First-principles data

| Formula | Symmetry | Case | Functional | Result |
|---|---|---|---|---|
| intermetallic MgZrRuCu | P4mm | - | PET-OMat-S (machine-learned potential) | lowest optical phonon at the zone centre (negative if imaginary) 129.3 cm⁻¹ |
| 1T-hafnium diselenide | P-3m1 | -2.4% uniaxial strain along [11-20], other dimensions held | HSE06+D3(BJ) | lowest optical phonon at the zone centre (negative if imaginary) 110.3 cm⁻¹ |
| magnesium zinc oxide MgZn2O3 | I-4m2 | - | DFT-PBEsol | volume 11.8 Å³/atom |
| hafnium titanium platinum arsenide HfTi2Pt4As4 | I-42m | - | PET-MAD-S 1.6 (machine-learned potential) | lowest optical phonon at the zone centre (negative if imaginary) 79.32 cm⁻¹; mean lattice thermal conductivity at 300 K 6.085 W/(m K); lattice thermal conductivity across the c axis at 300 K 6.493 W/(m K); lattice thermal conductivity along the c axis at 300 K 5.271 W/(m K); mean lattice thermal conductivity at 300 K with a single isotope of each element 6.123 W/(m K) |